Simulation summary

r2SCAN run on ordered ZrAsSe₀.₅S₀.₅ (Imm2) finished: absorption of a small sphere in water (400 to 700 nm) = 9.5 μm²/μm³, absorption of a small sphere in water (700 to 1350 nm) = 5.0 μm²/μm³
r2SCAN run on UMo13P9 (P-6m2) finished: magnetisation = 0.067 T, spin polarisation at Fermi level = 11 %